Simulation summary

## copper germanate (P21/c, No. 14)
r²SCAN results
elastic constant (C46): -4.5 GPa

## NaAlH3BP2O10 (C2/c, No. 15)
r²SCAN results
electrons per atom (filled shells, P 3p): 1.1
band centre from the valence band top (filled shells, P 3p): -5.16 eV
electrons per atom (filled shells, O 2p): 5.0
band centre from the valence band top (filled shells, O 2p): -2.99 eV

## NiRh6Pt5 (Immm, No. 71)
r²SCAN results
mean Bader basin volume (Ni): 10.2 Å³
mean Bader basin volume (Rh): 13.7 Å³
mean Bader basin volume (Pt): 15.7 Å³

## AlTeBr (P21/c, No. 14)
r2SCAN+rVV10 results
electron mass within layers: 0.93 m_e
electron density of states mass: 2.8 m_e
effective density of conduction states at 300 K: 1.2e+20 per cm³
distance to the next conduction band: 0.00 eV
hole mass: 1.2 m_e
hole mass within layers: 1.3 m_e